[WC] BiPd (P63/mmc), (11-20) surface, 8.5 Å film (remark: doubtful: it includes the strain energy of another functional's geometry): surface formation energy = 0.84 J/m²
[PET-MAD-S 1.6 (machine-learned potential)] rhombohedral GeSb2Te4 (GST124) (R-3m), (10-11) facet, 11.0 Å thin film: surface formation energy = 0.22 J/m²